{"compound": "VTi2Si2C5", "space_group": "P3m1", "method": "HSE06", "lowest zone-center optical phonon frequency (negative if imaginary) [cm-1]": 75.88}